| crystal | space group | system | method | remark | result |
|---|---|---|---|---|---|
| tetragonal Fe5Al2Ge | P4/nmm, no. 129 | - | r2SCAN meta-GGA | - | magnetization M 1.48 Bohr magnetons per atom |
| monoclinic MgMn3Au2Te12 | P21, no. 4 | - | r2SCAN meta-GGA | - | modulus of elasticity in shear 19 GPa; Young's modulus (Y) 49 GPa |
| hexagonal Be4TaN4 | P63/mmc, no. 194 | - | r2SCAN meta-GGA | - | bulk modulus 237 GPa |
| monoclinic RbMo3O6 | P21/m, no. 11 | - | r2SCAN meta-GGA | - | volume 15.1 Å³/atom |
| triclinic Pd16BeBi7 | P-1, no. 2 | - | r2SCAN meta-GGA | - | modulus of elasticity in shear 21 GPa; Young's modulus (Y) 59 GPa |
| Ga2AlF7 | Cmcm | - | r2SCAN+rVV10 | - | formation energy from the elements -2.90 eV atom⁻¹ |
| triclinic barium bismuthate | P-1, no. 2 | - | PBEsol, with faces that a learned potential relaxed and DFT didn't | - | formation energy of a 5 nm nanoparticle from MLIP-relaxed slabs (no DFT relaxation) -1.717 eV atom⁻¹ |
| LiLaTe2 | R-3m | - | r2SCAN+rVV10 | - | density 5.30 g cm⁻³; decomposition energy ΔEd (compound minus competing phases) 33 meV per atom; cohesion energy 4.30 eV atom⁻¹ |
| trigonal CsZr3Se6 | P-31m, no. 162 | - | r2SCAN meta-GGA | - | formation energy from the elements -1.66 eV atom⁻¹ |
| (100)-oriented monoclinic Nd3CuO6 surface | C2/m, no. 12 | - | r2SCAN meta-GGA | may be polar | surface energy per unit area 1.16 J m⁻² |
| orthorhombic NaCdInI4 | Pnma, no. 62 | - | r2SCAN meta-GGA | - | formation energy from the elements -0.87 eV atom⁻¹ |
| monoclinic Tl10Sr9O14 | C2/m, no. 12 | - | r2SCAN meta-GGA | - | magnetization M 0.00 Bohr magnetons per atom |
| rhombohedral lanthanum gallate | R-3c, no. 167 | neutral V_O | r2SCAN+U with the RPA's correction | - | formation energy of a neutral vacancy of the highest-electronegativity element, including the random phase approximation correction 5.85 eV |
| Zn75In4Cr25N104 | P1 | - | HSE06 hybrid DFT | - | calculated energy band gap 1.54 eV |
| (111)-oriented cubic LaPt4In surface | F-43m, no. 216 | - | r2SCAN meta-GGA | - | surface energy per unit area 1.30 J m⁻² |
| ScNbC2 | I41/amd | slab: large | r2SCAN meta-GGA | −0.28 eV on another face | r2SCAN-calculated ΔΔE_ads(H − Cl) 0.58 eV |